GFN1-xTB (tight binding) run on Si (space group C2/m), +3.6% uniaxial strain along [100] (remark: without LO-TO splitting) finished: highest phonon wavenumber at q = 0 (without LO–TO splitting) = 458 cm⁻¹ [expt.: unstrained Si (Fd-3m): highest zone-centre phonon 520 cm⁻¹ (Raman scattering)]
PBE run on TiRu2Al (space group P4/mmm), +3% uniaxial strain along [001] (remark: without LO-TO splitting) finished: highest phonon wavenumber at q = 0 (without LO–TO splitting) = 323 cm⁻¹